Mg2Rh5GaB2 (P4/mbm), electrons
functional: r2SCAN + spin-orbit coupling
remark: The undoped crystal's own electrons and holes change the coefficient by 10 μV/K or more up to 10²¹ per cm³ at 300 K, up to 10²¹ at 600 K and up to 10²¹ at 900 K, and the second set's often at heavier doping and lower temperature too. Those values, of which some even have their sign reversed, hang on the overlap, and on giving electrons and holes the same relaxation time. r2SCAN can close a real gap
Seebeck coefficient at 600 K (doping 1e+18 per cm³): 19 μV/K
Seebeck coefficient at 600 K (doping 1e+19 per cm³): 19 μV/K
Seebeck coefficient at 600 K (doping 1e+20 per cm³): 19 μV/K
Seebeck coefficient at 600 K (doping 1e+21 per cm³): 20 μV/K

N6ScW2Y (C2/c, monoclinic)
functional: r2SCAN
highest polar longitudinal frequency: 1054 cm-1

Cd3Te4Zn (P-43m, cubic), holes
functional: r2SCAN + spin-orbit coupling
highest power factor over relaxation time (300 K): 5.9 ×10¹⁰ W/(m K² s)
highest power factor over relaxation time (600 K): 17 ×10¹⁰ W/(m K² s)
highest power factor over relaxation time (900 K): 33 ×10¹⁰ W/(m K² s)

IrSr2 (Fm-3m, cubic)
functional: r2SCAN
plasma energy: 3.4 eV
root mean square Fermi speed: 0.37 ×10⁶ m/s
states of both spins at Fermi level: 1.04 per eV per atom
electron phonon coupling lambda: 0.45
transport electron phonon coupling: 0.42
phonon energy below which half of the transport coupling lies: 7.3 meV